Crystal & Space group & System & Functional & Remark & Result \\
\hline
low-density a-InGaZnO$_4$ (ρ = 4.75 g/cm³) & - & Ga atom (neighbours O at 1.81, 1.82 and 1.84 Å; nearest metal In at 3.03 Å; 2.0 Å from the defect) at an O vacancy (charge +1; the missing O was bonded to 2 In and 1 Ga; nearest metals In at 1.8 Å, Ga at 2.0 Å, Zn at 3.0 Å, In at 3.1 Å and Ga at 3.4 Å) & HSE06 on r2SCAN geometries & not checked against measurements; a learned potential made the glass; this method's Ga and In couplings were 30 to 70% too small in two measured radicals; the isotropic part lacks core polarization; this form is never the stable one in HSE06 & isotropic ⁶⁹Ga hyperfine interaction A$_{iso}$ 725 MHz; smallest-magnitude principal value of the ⁶⁹Ga hyperfine tensor 670 MHz; intermediate-magnitude principal value of the ⁶⁹Ga hyperfine tensor 672 MHz; principal ⁶⁹Ga hyperfine coupling constant of largest magnitude 832 MHz \\
alpha-quartz SiO2 & P3221 & F on O's site next to a vacancy of Si, charge -3, atom: Si with 1 F at 1.58 Å and 3 O at 1.61 to 1.63 Å, 1.6 Å from the defect & r2SCAN ΔSCF & such values missed their lab check; the frozen core may make Si's shifts 10 to 20% too large & final-state contribution to the Si 2p core-level shift relative to the perfect crystal 0.11 eV \\
amorphous oxide of In and Ga in the atomic ratio 3:1 & - & O atom (bonded to 4 In; 3.84 Å from the defect) at interstitial H (charge -1; as a hydroxyl; nearest metals In at 2.4 Å, In at 2.5 Å, In at 2.6 Å, Ga at 2.9 Å and In at 2.9 Å) & LAK on r2SCAN geometries & such values missed their lab check; a learned potential made the glass; it may ionize in a larger cell; metals trap two of the electrons, and in HSE06 such forms are almost never as stable as charge +1 & C_Q(¹⁷O) 1.62 MHz \\
RuCl2(CO) adsorbed on CsCl-type RuSi(110) with Ru/Si termination & - & - & rev-vdW-DF2 & - & minimum adsorbate–surface Ru–Si distance 2.29 Å; nearest-neighbor distance from adsorbate Ru to surface Ru 2.85 Å; minimum adsorbate–surface Cl–Ru distance 2.44 Å; d(Ru–C) in the adsorbate 1.84 Å; d(C–O) in the adsorbate 1.16 Å; d(Ru–Cl) in the adsorbate 2.35 Å \\